* MgCrIrS4 (Imma): r²SCAN total magnetic moment per atom 0.00 μB/atom
* Mn₃NiN₄ (Pm3̄m, no. 221): r²SCAN total magnetic moment per atom 0.27 μB/atom
* Sc₆PdCaNa₁₀O₁₆ (C2/m, no. 12): r²SCAN total magnetic moment per atom 0.00 μB/atom
* Li3Sn3S8 (R-3m): r2SCAN+rVV10 total magnetic moment per atom 0.07 μB/atom
* kappa-aluminium oxide: r²SCAN total magnetic moment per atom 0.00 μB/atom
* α-tin monotelluride: r2SCAN+rVV10 total magnetic moment per atom 0.00 μB/atom
* Bi5Sb3C6H12Te10Cl4 (P1): rev-vdW-DF2 total magnetic moment per atom 0.00 μB/atom
* Ti6AuIn (Pm-3): r²SCAN total magnetic moment per atom 0.00 μB/atom
* VTaCu₂Li₄S₈ (P4̄m2, no. 115): r²SCAN total magnetic moment per atom 0.00 μB/atom
* KCuSn2Te3 (P63mc): HSEsol total magnetic moment per atom 0.00 μB/atom
* ZnGeAs₂ (zinc germanium diarsenide) (Pmc2₁, no. 26): r2SCAN+rVV10 total magnetic moment per atom 0.00 μB/atom
* Al₁₁KO₁₇ (P6₃/mmc, no. 194): r²SCAN total magnetic moment per atom 0.00 μB/atom
* δ-molybdenum mononitride (P6₃mc, no. 186): r²SCAN total magnetic moment per atom 0.00 μB/atom
* Ge2SiAs2 (C2/m): r2SCAN0 total magnetic moment per atom 0.00 μB/atom
* CoFe₃LaSb₁₂ (R3̄, no. 148): r²SCAN total magnetic moment per atom 0.00 μB/atom
* Be₂Pt₂Na (I4/mmm, no. 139): DFT-LDA total magnetic moment per atom 0.00 μB/atom
* SF₄ (sulfur(IV) fluoride) (Fdd2, no. 43): r2SCAN+rVV10 total magnetic moment per atom 0.00 μB/atom
* MgKB₄ (P6/mmm, no. 191): r²SCAN total magnetic moment per atom 0.00 μB/atom
* V₄CdO₁₁ (C2/m, no. 12): r²SCAN total magnetic moment per atom 0.00 μB/atom
* AcAlN2 (P212121): r²SCAN total magnetic moment per atom 0.00 μB/atom
* W₂BaCs₂O₈ (C2/c, no. 15): r²SCAN total magnetic moment per atom 0.00 μB/atom
* Zn₁₃K (Fm3̄c, no. 226): r²SCAN total magnetic moment per atom 0.00 μB/atom
* Pt2P2S3 (C2/c): r²SCAN total magnetic moment per atom 0.00 μB/atom
* Os₄Re₄Ge₁₃ (C2/c, no. 15): r²SCAN total magnetic moment per atom 0.00 μB/atom